Mo-site-doped 2H-MoSe2 (P63/mmc) with an atomic ratio V/(Mo + V) of 2% (3.2×10²⁰ cm⁻³), bulk layered structure, superlattice of neutral dopant atoms, dopant-free r2SCAN+rVV10 cell parameters by r2SCAN on r2SCAN+rVV10 geometries (remark: not checked against measurements) → SOC-induced change in E_VBM − EF (undoped host, rigid-band approximation, same hole concentration) 0.001 eV
La3Pd5Si [No. 74], r2SCAN-relaxed structure, a < c < b by r2SCAN with spin–orbit coupling + Boltzmann transport with a constant mean free path (remark: the same calculation in r2SCAN missed its lab check) → 295 K Hall concentration (unsigned, from the mean Hall coefficient) 1.28 ×10²² cm⁻³, carrier Hall mobility normalised to a mean free path of 1 nm at 295 K 1.56 cm²/(V s)
H2O impurity (one molecule, intact or as two OH) in amorphous 1:1:4 In-Ga-Zn oxide, charge 0, as two hydroxyls, with O bonded to Zn at 2.11 Å, In at 2.26 Å, and O bonded to Zn at 1.97 Å, Zn at 2.08 Å, Zn at 2.18 Å by r2SCAN (remark: a learned potential made the glass) → highest harmonic wavenumber of the defect with the host atoms frozen 3577 cm^-1, average partial charge of that oxygen from Bader analysis -1.29 e
diamond cubic Si [Fd-3m], Ge on Si's site next to interstitial Na, charge +1, atom: Si with 3 Si at 2.35 to 2.43 Å, 1 Ge at 2.48 Å and 1 Na at 2.79 Å, 2.5 Å from the defect by r2SCAN ΔSCF (remark: such values missed their lab check; one k-point can split like atoms by about 0.3 eV; the frozen core may make Si's shifts 10 to 20% too large) → change in silicon 2p binding energy from its perfect-crystal value 0.40 eV, Si 2p initial-state CLS vs. defect-free bulk 0.47 eV, final-state term of the Si 2p CLS (referenced to the defect-free bulk) -0.07 eV
YCuIn [No. 189], r2SCAN-optimized geometry by LAK + Boltzmann transport with a constant mean free path (remark: not checked against measurements) → orbital contribution to the transverse MR ratio (3-axis avg., B·λ = 100 T·nm) 1.3 %, orbital contribution to the transverse MR ratio (3-axis avg., B·λ = 1000 T·nm) 34 %, longitudinal orbital MR ratio [ρ(B) − ρ(0)]/ρ(0) at Bℓ = 100 T nm, three-axis mean 0.67 %, longitudinal orbital MR ratio [ρ(B) − ρ(0)]/ρ(0) at Bℓ = 1000 T nm, three-axis mean 14 %
the gas-phase reaction Al(CH3O)Cl2 → AlHCl2 + HCHO by r2SCAN+rVV10//PBE0-D3(BJ) (remark: not checked against measurements) → ΔrH(298 K) 223.7 kJ mol⁻¹
the gas-phase reaction GaMe2(NEtMe) → GaHMe2 + MeN=CHMe by r2SCAN-D4//PBE0-D3(BJ) (remark: not checked against measurements) → ΔH_rxn at 298 K 124.1 kJ mol⁻¹
a 2-atom Rh cluster on bare β-Mo2N(001), lowest flat-lying form by PBEsol → closest Rh···Rh contact within the cluster 2.80 Å, shortest bond length to surface N 1.95 Å, cluster charge by Bader (QTAIM) partitioning -0.80 e, net Hirshfeld spin moment of the cluster 0.0 Bohr magnetons, E_adh (vs. isolated cluster at its as-adsorbed geometry, positive if bound) 9.09 eV
the reaction 3/2 MoSi2(s) + MoF6(g) → 1/2 Mo5Si3(s) + 3/2 SiF4(g) by optB88-vdW//rev-vdW-DF2 (remark: this method missed its lab check, putting depositions too far uphill) → electronic energy change of the reaction, ΔE -5.60 eV, ΔG_rxn (200 °C, each gas at 1 bar) -5.95 eV, ΔG_rxn (300 °C, each gas at 1 bar) -6.03 eV, ΔG_rxn (400 °C, each gas at 1 bar) -6.10 eV
reaction NbCp(CO)* → Nb(Cp)* + CO* on Si-terminated NbSi2(10-12) by r2SCAN+rVV10//rev-vdW-DF2 (remark: the same calculation in rev-vdW-DF2 missed its lab check; the surface itself rearranges; no saddle, as the path falls straight to the products) → barrier along the proposed path, relative to the adsorbed reactant 0.31 eV
N_O defect in a-Ga-Zn-O (Ga/Zn = 1/2), on a threefold-coordinated O site with Ga (1.83, 1.85 Å) and Zn (1.99 Å) neighbors in the pristine host by HISS (remark: a learned potential made the glass; not checked against measurements, and a related check on crystals missed; a single hole may be bound too weakly; one site in one model) → donor ionization energy (+/0) 2.05 eV, (0/-) defect level below the bottom of the conduction band 1.93 eV, (+/0) defect level above the top of the valence band 1.64 eV, acceptor ionization energy (0/-) 1.76 eV
scandium-doped ZrO2, monoclinic P21/c polymorph, 6.25% cation-site substitution, 1.56% of O sites vacant as compensation, epitaxially strained to the (111) plane of the polar phase at +3% biaxial strain, in its own lowest-energy orientation, single Zr30Sc2O63 SQS by LDA (remark: not checked against measurements) → shortest cell edge in the pseudocubic setting 4.951 Å, intermediate edge length of the pseudocubic cell 5.099 Å, longest pseudocubic lattice parameter 5.316 Å
HfO2, o-phase, Pbca, antipolar, in-plane cell vectors of the polar phase's (101) plane scaled by -1% biaxial strain, own orientation of lowest energy by r2SCAN+rVV10 → average Bader charge of Hf 2.73 e, average Bader charge of O -1.36 e
amorphous oxide with a metal composition of In:Ga:Zn = 1:3:2, Zn atom (bonded to 4 O; 2.79 Å from the defect) at interstitial H (charge -1; as H on metal; nearest metals Ga at 1.6 Å, Ga at 2.5 Å, Zn at 2.8 Å, Zn at 2.9 Å and Zn at 3.4 Å) by r2SCAN (remark: such values missed their lab check; a learned potential made the glass; usually not the lowest form at this charge; includes a lasting rearrangement of the glass) → ⁶⁷Zn quadrupolar coupling constant C_Q -13.4 MHz, quadrupole asymmetry parameter η 0.82
gaseous OsBr, name: osmium monobromide by CCSD(T)//ωB97X-D3(BJ) (remark: not checked against measurements) → anion vertical detachment energy 2.41 eV
ZnInGaO4 [No. 160], silver replacing gallium by HSE06 (remark: a further charge may be stable) → highest stable charge state 0.00 e, q_min (lowest stable charge state) -1 e